Fe2P-type Pt2Ge (space group P-62m), (11-21) surface / PET-MAD, on structures that it relaxed and DFT didn't (remark: on the second side of (11−21), O next to Ge, H to Pt) / MLIP activation barrier Ea for H₂O dissociation from the gas phase at MLIP-optimized geometries 0.53 eV / activation energy for H₂O* dissociation (ML potential energies and geometries) 0.71 eV / transition-state energy for H₂O dissociation (MLIP energies and geometries) 0.53 eV / H₂O dissociation final-state energy EFS (adjacent fragments, ML potential energies and geometries) 0.20 eV
rhombohedral Ti₅Al₂C₃(0001) (space group R3̄m) / PET-MAD, on structures that it relaxed and DFT didn't (remark: on the Ti side of (0001)) / MLIP activation barrier Ea for H₂O dissociation from the gas phase at MLIP-optimized geometries 0.00 eV
monoclinic Ba₂SnTe₃(201̄) (space group C2/c) / PET-MAD, on structures that it relaxed and DFT didn't (remark: on (20−1), O next to Ba, H to Te) / MLIP activation barrier Ea for H₂O dissociation from the gas phase at MLIP-optimized geometries 0.35 eV / activation energy for H₂O* dissociation (ML potential energies and geometries) 0.99 eV / transition-state energy for H₂O dissociation (MLIP energies and geometries) 0.35 eV / H₂O dissociation final-state energy EFS (adjacent fragments, ML potential energies and geometries) 0.35 eV
rhombohedral Mo₃Se₄(101̄1) (space group R3̄) / PET-MAD, on structures that it relaxed and DFT didn't (remark: on (10−11), O next to Mo, H to Se) / MLIP activation barrier Ea for H₂O dissociation from the gas phase at MLIP-optimized geometries 0.29 eV / activation energy for H₂O* dissociation (ML potential energies and geometries) 1.13 eV / transition-state energy for H₂O dissociation (MLIP energies and geometries) 0.29 eV / H₂O dissociation final-state energy EFS (adjacent fragments, ML potential energies and geometries) 0.24 eV
tetragonal TiIn(101) (space group P4/mmm) / PET-MAD, on structures that it relaxed and DFT didn't (remark: on (101), with the saddle 0.19 eV below the gas) / MLIP activation barrier Ea for H₂O dissociation from the gas phase at MLIP-optimized geometries 0.00 eV
Ti4N (space group Cmmm), (201) surface / PET-MAD, on structures that it relaxed and DFT didn't (remark: on (201), with the saddle 0.86 eV below the gas) / MLIP activation barrier Ea for H₂O dissociation from the gas phase at MLIP-optimized geometries 0.00 eV
MgCu4In (space group F-43m), (100) surface / PET-MAD, on structures that it relaxed and DFT didn't (remark: on (100), with the saddle 0.20 eV below the gas) / MLIP activation barrier Ea for H₂O dissociation from the gas phase at MLIP-optimized geometries 0.00 eV
cubic Ti₃TlN(100) (space group Pm3̄m) / PET-MAD, on structures that it relaxed and DFT didn't (remark: on the Ti2N side of (100), with the saddle 0.41 eV below the gas) / MLIP activation barrier Ea for H₂O dissociation from the gas phase at MLIP-optimized geometries 0.00 eV
orthorhombic YHf₄N₆(130) (space group Cmcm) / PET-MAD, on structures that it relaxed and DFT didn't (remark: on (130), with the saddle 1.08 eV below the gas) / MLIP activation barrier Ea for H₂O dissociation from the gas phase at MLIP-optimized geometries 0.00 eV
Nb2Cr2C3 (space group R-3m), (0001) surface / PET-MAD, on structures that it relaxed and DFT didn't (remark: on (0001), with the saddle 0.19 eV below the gas) / MLIP activation barrier Ea for H₂O dissociation from the gas phase at MLIP-optimized geometries 0.00 eV
tetragonal Fe₆AlGe(112) (space group P4/mmm) / PET-MAD, on structures that it relaxed and DFT didn't (remark: on (112), O next to Al, H to Al and Fe) / MLIP activation barrier Ea for H₂O dissociation from the gas phase at MLIP-optimized geometries 0.10 eV / activation energy for H₂O* dissociation (ML potential energies and geometries) 0.50 eV / transition-state energy for H₂O dissociation (MLIP energies and geometries) 0.10 eV
monoclinic Sc₅Zr₄N₁₀(010) (space group C2/m) / PET-MAD, on structures that it relaxed and DFT didn't (remark: on (010), with the saddle 0.97 eV below the gas) / MLIP activation barrier Ea for H₂O dissociation from the gas phase at MLIP-optimized geometries 0.00 eV
Mg2B (space group P-3m1), (0001) surface / PET-MAD, on structures that it relaxed and DFT didn't (remark: on the second side of (0001), with the saddle 0.35 eV below the gas) / MLIP activation barrier Ea for H₂O dissociation from the gas phase at MLIP-optimized geometries 0.00 eV
cubic GaTa₄Te₄Se₄(100) (space group F4̄3m) / PET-MAD, on structures that it relaxed and DFT didn't (remark: on (100), O next to Ta, H to Te) / MLIP activation barrier Ea for H₂O dissociation from the gas phase at MLIP-optimized geometries 0.56 eV / activation energy for H₂O* dissociation (ML potential energies and geometries) 1.33 eV / transition-state energy for H₂O dissociation (MLIP energies and geometries) 0.56 eV / H₂O dissociation final-state energy EFS (adjacent fragments, ML potential energies and geometries) -0.13 eV
tetragonal Hf₄N₅(001) (space group I4/m) / PET-MAD, on structures that it relaxed and DFT didn't (remark: on (001), with the saddle 0.83 eV below the gas) / MLIP activation barrier Ea for H₂O dissociation from the gas phase at MLIP-optimized geometries 0.00 eV
rhombohedral Ta₂NbC₂(011̄5) (space group R3̄m) / PET-MAD, on structures that it relaxed and DFT didn't (remark: on (01−15), with the saddle 0.59 eV below the gas) / MLIP activation barrier Ea for H₂O dissociation from the gas phase at MLIP-optimized geometries 0.00 eV
beta-WB (space group Cmcm), (111) surface / PET-MAD, on structures that it relaxed and DFT didn't (remark: on (111), O next to W, H to B and W) / MLIP activation barrier Ea for H₂O dissociation from the gas phase at MLIP-optimized geometries 0.21 eV / activation energy for H₂O* dissociation (ML potential energies and geometries) 0.97 eV / transition-state energy for H₂O dissociation (MLIP energies and geometries) 0.21 eV / H₂O dissociation final-state energy EFS (adjacent fragments, ML potential energies and geometries) -0.55 eV